{"compound": "ThPt", "space_group": "Cmcm", "method": "r2SCAN meta-GGA", "formation enthalpy [eV per atom]": -1.3}
{"compound": "rock-salt lithium fluoride", "method": "LDA (VWN)", "computed E_gap [eV]": 9.0, "experiment": "band gap = 13.6 eV (NaCl structure)"}
{"compound": "Sn₂GeSi", "space_group": "R3m", "system": "under biaxial strain of +3.6% in the (0001) plane, other dimensions fixed", "method": "DFT-LDA", "computed E_gap [eV]": 0.0}
{"compound": "InAlN2", "space_group": "P3m1", "method": "MACE-MPA-0+D3(BJ) (machine-learned potential)", "volume per atom [Å³/atom]": 13}
{"compound": "B2 NiMn", "space_group": "Pm-3m", "method": "SCAN", "remark": "doubtful: it includes the strain energy of another functional's geometry", "formation enthalpy [eV per atom]": -0.1}
{"compound": "CaTiO₃ (calcium titanate)", "space_group": "R3m", "method": "DFT (PBEsol)", "remark": "without LO-TO splitting", "highest optical phonon frequency at Γ [cm-1]": 631}
{"compound": "Ta₃WC₄", "space_group": "C2/c", "system": "uniaxially strained by +1.6% along [100]", "method": "r2SCAN meta-GGA", "computed E_gap [eV]": 0.0}
{"compound": "YGaAlN₃", "space_group": "Cm", "system": "uniaxially strained by +3% along [100]", "method": "MACE-MPA-0 (machine-learned potential)", "volume per atom [Å³/atom]": 13}
{"compound": "HfVN2", "space_group": "P-6", "method": "PET-OMat-S (machine-learned potential)", "remark": "without LO-TO splitting", "highest optical phonon frequency at Γ [cm-1]": 695}
{"compound": "beta-V2O5", "space_group": "P21/m", "method": "CHGNet 0.3.0+D3(BJ) (machine-learned potential)", "remark": "doubtful: it relaxed to a cell whose proportions differ from the given one's by over 8%", "lowest zone-centre optic mode frequency (negative when imaginary) [cm-1]": 73.75}
{"compound": "CdZn5S3Se3", "space_group": "Cm", "system": "-1.5% biaxial strain in the (001) plane", "method": "SevenNet-0 (machine-learned potential)", "ΔE vs. the undeformed cell [meV per atom]": 2.800, "mean in-plane stress (negative in compression) [GPa]": -1.317}
{"compound": "GaAlSe₃", "space_group": "Cm", "method": "DFT-LDA", "harmonic mean of the directional hole effective masses [m_0]": 0.707}
{"compound": "Cd₃ZnSe₄", "space_group": "Pm", "system": "at a pressure of 8 GPa", "method": "DFT (PBEsol)", "volume per atom [Å³/atom]": 24}
{"compound": "Sc2Ba2CuO6", "space_group": "I4/mmm", "method": "LDA+U", "average DOS within approximately ±0.4 eV of the Fermi level [states/eV per atom]": 0.116}
{"compound": "B1 gallium phosphide", "method": "DFT-LDA", "computed E_gap [eV]": 0.0, "experiment": "GaP (sphalerite): band gap = 2.3 eV"}
{"compound": "Mg₂ZnO₃", "space_group": "P3̄m1", "system": "-2.4% isotropic strain within the (0001) plane", "method": "PBEsol+U", "computed minimum direct band gap [eV]": 3.612}